Calculated properties

| Formula | Symmetry | System | Method | Remark | Result |
|---|---|---|---|---|---|
| Hf2Zr4CoIn2 | Amm2 | - | BEEF-vdW | - | density of states within about 0.4 eV of the Fermi energy 1.101 states/eV per atom; mixing energy relative to Zr6CoIn2 and Hf6CoIn2 in the P-62m structure 16.86 meV/atom |
| VSn3S8 | R-3m, No. 166 | Te dopant on a S site (next to 3 Sn), site fraction 1/16 | DFT-LDA | - | density of states within about 0.4 eV of the Fermi energy 0.413 states/eV per atom; spin polarization near the Fermi level 11.24 %; total magnetization of the cell 1.128 μB; maximum spin magnetic moment on a single atom 0.826 μB |
| Sr2Pt3Sn | R-3m, No. 166 | Ba dopant on a Sr site, site fraction 1/8 | HSE | - | density of states within about 0.4 eV of the Fermi energy 0.369 states/eV per atom |
| Au2Zn3Sn2 | P63/mmc, No. 194 | - | HISS | - | density of states within about 0.4 eV of the Fermi energy 0.282 states/eV per atom |
| Bi3SeS3 | P21/m, No. 11 | Sb dopant on a Se site, site fraction 1/4 | rev-vdW-DF2 | - | density of states within about 0.4 eV of the Fermi energy 0.299 states/eV per atom |
| HfMoSi | Pnma, No. 62 | - | r2SCAN+SOC | - | density of states within about 0.4 eV of the Fermi energy 0.406 states/eV per atom |
| Ba2YbReO6 | Fm-3m, No. 225 | N dopant on an O site, site fraction 1/24 | GGA-PBEsol | doubtful: the run may have ended in a false, metastable or unconverged electronic or spin state | density of states within about 0.4 eV of the Fermi energy 0.918 states/eV per atom |
| Hf5ZrN6 | Cm, No. 8 | neutral vacancy on the N sublattice (site 4 of 6), 36-atom supercell | r²SCAN | - | density of states within about 0.4 eV of the Fermi energy 0.255 states/eV per atom |
| Ta4CuGa | I422, No. 97 | neutral Ta antisite on the Ga site, 24-atom supercell | r2SCAN+SOC | - | density of states within about 0.4 eV of the Fermi energy 0.743 states/eV per atom |
| Pd4Zn2GaSn | P4/mmm | - | HSE | - | density of states within about 0.4 eV of the Fermi energy 0.292 states/eV per atom |
| CaNb6Sn6 | P6/mmm, No. 191 | Ga dopant on a Sn site (site 1 of 3), site fraction 1/12 | HSE | - | density of states within about 0.4 eV of the Fermi energy 0.425 states/eV per atom |
| α-Ti3C2Si | - | Na dopant on a Si site, site fraction 1/8 | r²SCAN | - | density of states within about 0.4 eV of the Fermi energy 0.360 states/eV per atom |
| BaAuGa | P213, No. 198 | neutral vacancy on the Ga sublattice, 24-atom supercell | GGA-PBEsol | - | density of states within about 0.4 eV of the Fermi energy 0.567 states/eV per atom |
| V4ZnC2S | P-6m2, No. 187 | neutral C antisite on the S site, 32-atom supercell | HSE | - | density of states within about 0.4 eV of the Fermi energy 0.380 states/eV per atom |
| AlNb2C | Cm, No. 8 | - | r²SCAN | doubtful: the average over energy may be far from the value at the Fermi level itself, and can even change the other way | density of states within about 0.4 eV of the Fermi energy 0.332 states/eV per atom |
| La6Bi3SbTe2 | C2/m, No. 12 | - | GGA-PBEsol | doubtful: it relaxed to a cell whose proportions differ from the given one's by over 8% | density of states within about 0.4 eV of the Fermi energy 0.407 states/eV per atom |
| WMoC | P-3m1, No. 164 | - | HISS | - | density of states within about 0.4 eV of the Fermi energy 0.384 states/eV per atom |
| MgY2Ga2 | P4/mbm, No. 127 | neutral Y antisite on the Ga site, 30-atom supercell | r²SCAN | - | density of states within about 0.4 eV of the Fermi energy 0.591 states/eV per atom |
| FeCoAl2 | P4/mmm, No. 123 | Ga dopant on a Co site, site fraction 1/8 | r²SCAN | doubtful | density of states within about 0.4 eV of the Fermi energy 0.541 states/eV per atom; spin polarization near the Fermi level -41.88 %; total magnetization of the cell 2.594 μB; maximum spin magnetic moment on a single atom 1.117 μB |
| Heusler TaCo2Al | - | Ge dopant on a Co site, site fraction 1/16 | HSE | - | density of states within about 0.4 eV of the Fermi energy 0.137 states/eV per atom; spin polarization near the Fermi level 67.14 %; total magnetization of the cell 17.04 μB; maximum spin magnetic moment on a single atom 1.463 μB |
| MgYCu2 | Fm-3m, No. 225 | Pd dopant on a Cu site, Pd doping level: 12.5% | r²SCAN | - | density of states within about 0.4 eV of the Fermi energy 0.600 states/eV per atom |
| Sc4RuIr3 | I4/mmm, No. 139 | - | GGA-PBEsol | - | density of states within about 0.4 eV of the Fermi energy 0.297 states/eV per atom |
| La2SeSTe4 | - | neutral vacancy on the Se sublattice in a sheet, 32-atom supercell | r2SCAN+SOC | - | density of states within about 0.4 eV of the Fermi energy 0.234 states/eV per atom |
| gamma-trititanium pentoxide | C2/c, No. 15 | Si dopant on an O site (site 1 of 3), site fraction 1/20 | DFT-LDA | - | density of states within about 0.4 eV of the Fermi energy 0.631 states/eV per atom |
| Hf2Al2Si2C5 | R3m, No. 160 | neutral Al antisite on the Hf site (6-fold site), 44-atom supercell | GGA-PBEsol | - | density of states within about 0.4 eV of the Fermi energy 0.152 states/eV per atom |
| Ni5As | C2/m, No. 12 | Sb dopant on an As site, site fraction 1/6 | DFT-LDA | - | density of states within about 0.4 eV of the Fermi energy 1.338 states/eV per atom |
| IrCoCu2Al6 | P3m1 | Ni substituting for Cu (next to 8 Al and 3 Co), 12.5% Ni | HSE | - | density of states within about 0.4 eV of the Fermi energy 0.213 states/eV per atom |
| NbPdSi | Pnma, No. 62 | - | TM | - | density of states within about 0.4 eV of the Fermi energy 0.562 states/eV per atom |
| U2CuAuSn2 | P-6m2, No. 187 | Ga dopant on a Sn site (next to 2 Au, 3 Cu and 6 U), Ga doping level: 16.7% | GGA-PBEsol | - | density of states within about 0.4 eV of the Fermi energy 1.469 states/eV per atom; spin polarization near the Fermi level 37.28 %; total magnetization of the cell 14.98 μB; maximum spin magnetic moment on a single atom 1.815 μB |
| V9Te7Se | P1, No. 1 | - | DFT-LDA | doubtful: the cells may differ in a second way, such as a distortion that only some of them made, so their differences needn't come from the stated change | density of states within about 0.4 eV of the Fermi energy 0.707 states/eV per atom |
| Sc4IrPt2Zn | R-3m, No. 166 | - | vdW-DF3-opt2 | - | density of states within about 0.4 eV of the Fermi energy 0.612 states/eV per atom |
| Y6As2PS3 | P-1, No. 2 | neutral vacancy on the As sublattice, 36-atom supercell | GGA-PBEsol | - | density of states within about 0.4 eV of the Fermi energy 0.334 states/eV per atom |